Computed values

Formula & Symmetry & Functional & Compression modulus [GPa] \\
\hline
TaAg$_{2}$SbO$_{6}$ & No. 148 & AM05 & 179 \\